First-principles data

When Zr3TiPb2C2 (space group P3m1) is calculated with r2SCAN, the phonon-limited resistivity at 300 K is 21.5 μΩ cm.
We ran PBEsol on trigonal Lu2PI2 (space group P-3m1) and found that its phonon-limited resistivity at 300 K is 26.9 μΩ cm.
When cubic ThPaAl4 (space group F-43m) is calculated with PBEsol, the phonon-limited resistivity at 300 K is 43.1 μΩ cm.
We ran r2SCAN on tetragonal CuIn2 (space group P4/mmm) and found that its phonon-limited resistivity at 300 K is 11.8 μΩ cm.
We ran PBEsol on SrZnGe (space group P63/mmc) and found that its phonon-limited resistivity at 300 K is 94.7 μΩ cm.
We ran r2SCAN on trigonal LaZn2P2 (space group P-3m1) and found that its phonon-limited resistivity at 300 K is 49.5 μΩ cm.
We ran PBEsol on VRe (space group Pm-3m) and found that its phonon-limited resistivity at 300 K is 9.2 μΩ cm.
When orthorhombic Ra3Al2Si2 (space group Immm) is calculated with r2SCAN, the phonon-limited resistivity at 300 K is 105.0 μΩ cm.
We ran PBEsol on cubic ReO3 and found that its phonon-limited resistivity at 300 K is 5.2 μΩ cm. When it is measured, the resistivity is 10 μΩ cm (300 K).
When orthorhombic Sr2Mg3Ga5 (space group C222) is calculated with r2SCAN, the phonon-limited resistivity at 300 K is 19.1 μΩ cm.
We ran r2SCAN on ZrSb (space group P213) and found that its phonon-limited resistivity at 300 K is 23.4 μΩ cm.
When rhombohedral Zr4TlC3 (space group R-3m) is calculated with PBEsol, the phonon-limited resistivity at 300 K is 19.6 μΩ cm.
When tetragonal LiRhSb (space group P4/nmm) is calculated with r2SCAN, the phonon-limited resistivity at 300 K is 45.7 μΩ cm.
We ran PBEsol on CoNiBe2 (space group Fm-3m) and found that its phonon-limited resistivity at 300 K is 3.7 μΩ cm.
We ran PBEsol on trigonal Ca5N (space group P-3m1) and found that its phonon-limited resistivity at 300 K is 17.7 μΩ cm.
We ran r2SCAN on orthorhombic LiSr2Pd2 (space group Immm) and found that its phonon-limited resistivity at 300 K is 11.2 μΩ cm.
We ran r2SCAN on ThSnPo (space group I4/mmm) and found that its phonon-limited resistivity at 300 K is 28.6 μΩ cm.
We ran PBEsol on orthorhombic ordered Hf0.5Zr0.5 (space group Pmma) and found that its phonon-limited resistivity at 300 K is 38.1 μΩ cm.
We ran r2SCAN on trigonal CoNiBeSi2 (space group P3m1) and found that its phonon-limited resistivity at 300 K is 7.1 μΩ cm.
We ran r2SCAN on tetragonal LiPd2In (space group I4/mmm) and found that its phonon-limited resistivity at 300 K is 4.6 μΩ cm.
When tetragonal PbThTe (space group P4/nmm) is calculated with PBEsol, the phonon-limited resistivity at 300 K is 11.9 μΩ cm.
When rhombohedral CaYS2 (space group R-3m) is calculated with PBEsol, the phonon-limited resistivity at 300 K is 19.7 μΩ cm.
We ran PBEsol on Ac2Ni2Br (space group P-6m2) and found that its phonon-limited resistivity at 300 K is 71.6 μΩ cm.
When rhombohedral Li3CoNi3Al7 (space group R3m) is calculated with PBEsol, the phonon-limited resistivity at 300 K is 9.8 μΩ cm.